{"formula": "amorphous oxide with a metal composition of In:Ga:Zn = 3:1:1", "case": "O atom (of a hydroxyl; neighbours In at 2.12 Å (which has 7 O), In at 2.18 Å (6 O); H at 0.992 Å; 0.99 Å from the defect) at interstitial H (charge +1; as a hydroxyl; nearest metals In at 2.4 Å, In at 2.8 Å, Zn at 2.8 Å, In at 2.8 Å and In at 2.9 Å)", "xc": "r2SCAN", "remark": "such values missed their lab check; a learned potential made the glass; the sign means little, as η is near 1", "C_Q(¹⁷O) [MHz]": -4.69, "η (EFG)": 0.89}
{"formula": "zinc blende Si0.5Ge0.5", "sg": "F-43m, #216", "case": "C_i, an ordered alloy, charge -1, spin 1/2, about Cs symmetry, nucleus: Ge with 4 Si at 2.42 to 2.51 Å, 3.45 Å from the atom with the most spin", "xc": "DD-PBE0 on HSE06 geometries", "net spin within the atom's Voronoi cell [electrons]": 0.033}
{"formula": "pair of neutral Cl and Pd atoms in vacuum", "case": "lowest electronic state found, relative to the separate atoms", "xc": "scalar-relativistic MP2", "remark": "not checked against measurements", "E_int at R = 0.3 Å [eV]": 5549.7, "E_int at R = 0.35 Å [eV]": 3842.8, "E_int at R = 0.4 Å [eV]": 2675.1, "E_int at R = 0.45 Å [eV]": 1917.6, "E_int at R = 0.5 Å [eV]": 1413.0, "E_int at R = 0.6 Å [eV]": 816.5}
{"formula": "zinc-blende AlAs", "sg": "F-43m", "case": "B on As's site, charge -2, no free-carrier scattering, 1e20 defects/cm³, 300 K, relaxation-time approximation", "xc": "PBEsol (partly with r2SCAN force constants) + T-matrix and Boltzmann transport", "remark": "the same calculation in r2SCAN missed its lab check on dopants that give free carriers; the defect's scattering is probably a little low", "phonon frequency f_50 at 50% of the accumulated κph [THz]": 1.6, "mean free path below which phonons carry 50% of the heat [nm]": 440}
{"formula": "Sc-doped wurtzite AlN with Sc on 41.7% of cation sites", "case": "(0001) film at +2% biaxial strain, one quasi-random Al28Sc20N48 cell, single domain", "xc": "r2SCAN+rVV10", "remark": "not checked against measurements", "elastic constant C11 [GPa]": 288, "elastic constant C12 [GPa]": 151, "elastic constant C13 [GPa]": 137, "elastic constant C33 [GPa]": 125, "elastic constant C44 [GPa]": 122}
{"formula": "reaction Ni(tmeda)Cl2* + Al* → Ni(tmeda)Cl* + AlCl* on Al/Ni-terminated NiAl(110)", "case": "tmeda: tetramethylethylenediamine", "xc": "rev-vdW-DF2", "remark": "this method puts whole depositions too far uphill", "reaction energy at infinite separation of the adsorbed species [eV]": -2.05}
{"formula": "Ru(0001) (clean surface)", "case": "reaction [C5H7O2]* + Ru(tmm)(CO)3 → [C5H7O2]Ru(tmm)(CO)2* + CO (Ru(tmm)(CO)3 = tricarbonyl(trimethylenemethane)ruthenium) at a full inhibitor layer of acetylacetone (enol) (bound by Hacac → C5H7O2* + ½ H2; 2.5 per nm²), less one molecule per cell,, 1.57 nm² cell", "xc": "optB88-vdW//r2SCAN+rVV10", "remark": "not checked against measurements; other bonds change too", "final-state energy with products adsorbed, relative to reactants at infinite separation [eV]": -0.44, "overall energy change of reaction from isolated reactants to isolated products [eV]": 0.14}
{"formula": "hydrogenated amorphous carbon (a-C:H) with 36% H (modelled as C96H54)", "case": "reaction C=C + H2O → C(OH)-CH of one molecule with one C=C bond, at one 1.34 Å bond picked for a low transition state, with the attacked C bonded to 3 C, and the double bond's other C to 1 H and 2 C at angles of 116° and 128° to the bond", "xc": "r2SCAN on r2SCAN+rVV10 geometries", "remark": "the same calculation in r2SCAN+rVV10 missed its lab check on reaction energies; the glass is a bond-switching model", "ΔE_rxn (vs. free molecule + empty glass, negative = favourable) [eV]": -0.35}
{"formula": "rutile TiO2 with 1 Al for Ti and 1 F for O in 8 formula units", "case": "lowest arrangement found, (110) film at +2% biaxial strain, space group P1, the ideal rutile cell's axes a ≤ b", "xc": "r2SCAN+rVV10", "remark": "not checked against measurements; the cell is polar, so this may be a frozen ferroelectric's response; undoped rutile TiO2 comes out much too soft; includes local shifts around the defects", "ionic polarization calculated from formal charges [μC/cm²]": 2.2}
{"formula": "polar orthorhombic ZrO2 (space group 29) with a cation-site Ti fraction of 6.25%", "case": "(111) film at +1% biaxial strain, one quasi-random Zr30Ti2O64 cell, uniform polarization reversal with the polar and spacer layers swapping roles", "xc": "LDA", "remark": "not checked against measurements", "switching barrier Eb [meV per formula unit]": 32.4, "relative energy of the reversed state (initial state = 0, dopants not redistributed) [meV per formula unit]": 0.0, "half the switched polarization along c [μC/cm²]": 53.3}
{"formula": "Al-doped SiGe (F-43m, 2.2×10²⁰ cm⁻³, 0.926% of Si sites substituted)", "case": "ordered alloy, periodic array of neutral dopants, at the undoped r2SCAN lattice, no spin-orbit coupling", "xc": "LAK on r2SCAN geometries", "remark": "not checked against measurements", "number of free holes contributed by each dopant atom": 1}
{"formula": "pair of neutral Al and As atoms in vacuum", "case": "lowest electronic state found, relative to the separate atoms", "xc": "scalar-relativistic Hartree-Fock", "remark": "not checked against measurements", "E_int at R = 0.5 Å [eV]": 867.5, "E_int at R = 0.6 Å [eV]": 506.0, "E_int at R = 0.7 Å [eV]": 291.9, "E_int at R = 0.8 Å [eV]": 173.9, "E_int at R = 0.9 Å [eV]": 108.9, "E_int at R = 1 Å [eV]": 71.41}
{"formula": "vapor-phase elimination of atomic Br from GaBr2I to give GaBrI", "xc": "ωB97M-V//ωB97X-D3(BJ)", "remark": "not checked against measurements", "bond dissociation energy D_0 [eV]": 3.36}
{"formula": "shorted metal-ferroelectric-metal structure of Pca2_1 Hf0.5Zr0.5O2(001) with Mo(110) as top and bottom electrodes", "case": "8 cation planes thick, ordered alloy, bcc Mo strained to fit the film, abrupt single-domain model, polarization counted from cubic fluorite, with 1 O added for each outermost cation at its top interface, polarized away from the top interface, planes counted from the interface that the polarization points away from", "xc": "r2SCAN+rVV10", "remark": "not checked against measurements", "local cation–anion polar displacement normal to the interface at cation plane 1 [Å]": 0.30, "local cation–anion polar displacement normal to the interface at cation plane 2 [Å]": 0.26, "local cation–anion polar displacement normal to the interface at cation plane 3 [Å]": 0.27, "local cation–anion polar displacement normal to the interface at cation plane 4 [Å]": 0.27, "local cation–anion polar displacement normal to the interface at cation plane 5 [Å]": 0.27, "local cation–anion polar displacement normal to the interface at cation plane 6 [Å]": 0.27}
{"formula": "4H-SiC", "sg": "P63mc", "case": "Hf on C's site, on the 2b site with 4 Si neighbours at a mean 1.88 Å, in the growth that favours it most, with chemical potentials relative to the elements of -1.65 eV for Hf and -0.52 eV for C", "xc": "r2SCAN with HSE06 band edges", "remark": "not converged with the cell's size; not checked against measurements", "ΔEf(q = +2) with the Fermi energy at the VBM [eV]": 6.65, "ΔEf(q = +1) with the Fermi energy at the VBM [eV]": 8.65, "ΔEf(q = 0) with the Fermi energy at the VBM [eV]": 11.02, "ΔEf(q = -1) with the Fermi energy at the VBM [eV]": 14.03, "ΔEf(q = -2) with the Fermi energy at the VBM [eV]": 17.40, "midgap formation energy [eV]": 9.79}
{"formula": "gaseous Nb(CH3O)5", "case": "10 Pa in 100 Pa of N2", "xc": "unimolecular rate theory on CCSD(T)//PBE0-D3(BJ)", "remark": "the same calculation in ωB97M-V missed its lab check on main-group rates; faster routes may be missing", "log10 of the total rate of unimolecular breakdown in one step, in s⁻¹, at 100 °C": -14.9, "log10 of the total rate of unimolecular breakdown in one step, in s⁻¹, at 200 °C": -7.5, "log10 of the total rate of unimolecular breakdown in one step, in s⁻¹, at 300 °C": -3.8, "log10 of the total rate of unimolecular breakdown in one step, in s⁻¹, at 400 °C": -1.3, "T_dec (total one-step unimolecular decomposition rate = 0.01 s⁻¹) [°C]": 370}
{"formula": "a-Si3N4 surface bearing 4.3 NH2 groups and 4.3 NH groups per nm²", "case": "reaction N-H* + Ti(NMe2)4 → N-Ti(NMe2)3* + HNMe2 (Ti(NMe2)4 = tetrakis(dimethylamido)titanium) at a full inhibitor layer of acetylacetone (enol) (bound by Hacac + NH2* → C5H7O2* + NH3; 3.4 per nm²), less one molecule per cell,, 1.16 nm² cell, gas at 10 Pa", "xc": "transition-state theory on rev-vdW-DF2//r2SCAN+rVV10", "remark": "not checked against measurements; a higher saddle may lie on the way; from a constrained structure, not a true saddle; its edge-sharing tetrahedra may be unusually reactive; one patch of a glass that a learned potential made; the slab has a lower form; with estimated vibrations", "common logarithm of the net per-site reaction rate in s⁻¹ at 150 °C, competition from other reactions ignored": -31.1, "common logarithm of the net per-site reaction rate in s⁻¹ at 250 °C, competition from other reactions ignored": -25.9, "common logarithm of the net per-site reaction rate in s⁻¹ at 350 °C, competition from other reactions ignored": -22.4}
{"formula": "amorphous Al2O3 slab with a surface OH density of 7.2 nm⁻² after a single ligand exchange between Mo(NMe2)4 and O-H* giving O-Mo(NMe2)3* and Me2NH", "case": "H2 adsorbed, 1.11 nm² cell", "xc": "r2SCAN+rVV10", "remark": "not checked against measurements; a structure isn't fully relaxed; its electronic state is in doubt; one patch of a glass that a learned potential made; the precursor's own reaction is doubtful; the slab has a lower form", "energy of molecular adsorption, with negative values meaning bound [eV]": -0.07}
{"formula": "cobalt metal", "sg": "P63/mmc, #194", "case": "(0001) cleavage through a layer of substitutional Ti on Co sites, 4.78 Ti per nm² or 1 per 4 primitive cells of the plane, neutral cell, cut between atomic planes 1.98 Å apart", "xc": "RPBE on rescaled PBEsol geometries", "remark": "the same calculation in PBEsol missed its lab check", "change in relaxed cleavage energy per titanium atom (energy of segregation from the crystal to the cleaved surface, negative means embrittlement) [eV]": -0.06, "relative change in relaxed cleavage energy compared with the pristine crystal [%]": -1.2}
{"formula": "free-standing (001) slab of polar orthorhombic (Pca21) HfO2 with 6 cation layers", "case": "polar axis c, with 1 H2O taken up on each face per 26 Å² cell, faces named by its polarization as cut", "xc": "r2SCAN+rVV10", "remark": "not checked against measurements", "energy of the parent bulk crystal relative to the bulk monoclinic (P21/c) phase [meV per cation]": 44.8}
{"formula": "gaseous IrH(CO)4", "case": "10 Pa in 100 Pa of N2", "xc": "unimolecular rate theory on ωB97M-V//PBE0-D3(BJ)", "remark": "this method missed its lab check on main-group rates", "log10 of the upper limit to the total single-step unimolecular decomposition rate in s⁻¹ at 100 °C": 2.4, "log10 of the upper limit to the total single-step unimolecular decomposition rate in s⁻¹ at 200 °C": 4.3, "log10 of the upper limit to the total single-step unimolecular decomposition rate in s⁻¹ at 300 °C": 5.4, "log10 of the upper limit to the total single-step unimolecular decomposition rate in s⁻¹ at 400 °C": 6.0}
{"formula": "SiO2 on Si(001)", "case": "Si atom (bonded to 1 H at 1.48 Å and 3 Si at 2.31 to 2.35 Å; bonded to the added H; 2.0 Å into the Si from the interface) at N on Si's site with added H (charge 0; 3.5 Å into the Si from the interface) in a stack", "xc": "PBEsol ΔSCF on HSE06 geometries", "remark": "atoms' shifts narrowly missed their lab check; one small model of the interface; the frozen core made Si's shifts 12% too large in test molecules", "Si 2p BE shift (zero at the mean line inside defect-free Si) [eV]": -0.14, "initial-state (IS) core-level shift ΔEIS of Si 2p, with the mean binding energy inside the defect-free silicon taken as zero [eV]": -0.46, "final-state relaxation part of the Si 2p chemical shift vs. the average line inside defect-free silicon [eV]": 0.32}
{"formula": "pair of neutral Be and Cu atoms in vacuum", "case": "lowest electronic state found, head-on collision, by centre-of-mass energy", "xc": "scalar-relativistic PBE0", "remark": "not checked against measurements", "internuclear separation at closest approach for E = 1000 eV [Å]": 0.2945, "internuclear separation at closest approach for E = 3000 eV [Å]": 0.1791}
{"formula": "Ba-substituted rutile TiO2 (8-f.u. supercell, 1 Ba_Ti, 1 oxygen vacancy)", "case": "lowest arrangement found, stress-free, space group Cm, the ideal rutile cell's axes a ≤ b, single domain at 0 K and fixed strain", "xc": "PBEsol", "remark": "the same calculation in r2SCAN+rVV10 missed its lab check; the rutile cell is partly reconstructed; undoped rutile TiO2 comes out much too soft", "secant permittivity along c between ±1 MV/cm": 28.5, "dielectric polarization induced by a c-axis bias of 1 MV/cm of the stiffer polarity [μC/cm²]": 2.43, "stored energy density at 1 MV/cm along c (stiffer field polarity) [J/cm³]": 1.21, "dielectric polarization induced by a c-axis bias of 1 MV/cm of the softer polarity [μC/cm²]": 2.44, "ESD at 1 MV/cm (along c, softer polarity) [J/cm³]": 1.22}
{"formula": "polar orthorhombic Hf0.5Zr0.5O2 (space group 29) with a cation-site Ce fraction of 6.25%", "case": "clamped to the polar phase's (001) plane at -3% biaxial strain, in its own lowest orientation, one quasi-random Hf15Zr15Ce2O64 cell", "xc": "LDA", "remark": "not checked against measurements", "energy relative to the polar orthorhombic Pca2_1 film [meV per formula unit]": -63.0}
{"formula": "gaseous Mg(CF3)Cl", "xc": "PBE0-D3(BJ)", "dipole moment μ [D]": 0.73, "HOMO energy level [eV]": -8.44, "calculated frontier orbital energy gap [eV]": 6.67, "ZPE [kJ/mol]": 37.1, "S° at T = 298 K [J/(mol K)]": 347, "strongest IR band position (harmonic) [cm⁻¹]": 1040}
{"formula": "one Ne atom on free-standing monolayer 1H-WS2 with one S vacancy in the upper face", "xc": "transition-state theory on rev-vdW-DF2 on r2SCAN+rVV10 geometries", "remark": "not checked against measurements; rough, by a factor of ten or more; no tunnelling", "log10 of the permeation rate per pore in s⁻¹ from the gas at 1 bar and 25 °C": -147.8, "log10 of the permeation rate per pore in s⁻¹ from the gas at 1 bar and 400 °C": -62.2}
{"formula": "polar Pca2₁ phase of ZrO2 with 6.25 cat.% Y and compensating vacancies on 1.56% of O sites", "case": "(001) film at 0% biaxial strain, one quasi-random Zr30Y2O63 cell, uniform polarization reversal through the tetragonal structure", "xc": "r2SCAN+rVV10", "remark": "not checked against measurements", "switching barrier Eb [meV per formula unit]": 31.9, "relative energy of the reversed state (initial state = 0, dopants not redistributed) [meV per formula unit]": 14.4, "half the switched polarization along c [μC/cm²]": 48.0}
{"formula": "gas-phase ion-pair formation e⁻ + PhCF3 → Ph⁺ + CF3⁻ + e⁻", "case": "parent molecule: trifluoromethylbenzene", "xc": "ωB97M-V//ωB97X-D3(BJ)", "remark": "not checked against measurements", "thermochemical threshold at 0 K [eV]": 11.04}
{"formula": "gaseous HfOF⁺", "case": "cation of: fluorooxohafnium", "xc": "ωB97M-V//ωB97X-D3(BJ)", "multiplicity of the most stable spin state": 1}
{"formula": "TiAlN2", "sg": "I41/amd, #141", "case": "F at a vacancy trap on the N sublattice, F next to 3 Al and 3 Ti, including the vacancy's formation, F taken from F2 gas, removed N referred to the pure element", "xc": "r2SCAN", "remark": "not checked against measurements", "E_sol (no ZPE) [eV]": 0.18, "heat of solution with zero-point correction [eV]": 0.21}
{"formula": "bimolecular surface reaction of Al(CH3)2 and MoOCl4 adsorbates to Al(CH3)2Cl and MoOCl3 adsorbates on the (110) face of molybdenum", "xc": "RPBE//rev-vdW-DF2", "remark": "this method puts whole depositions too far uphill", "reaction energy at infinite separation of the adsorbed species [eV]": -0.37}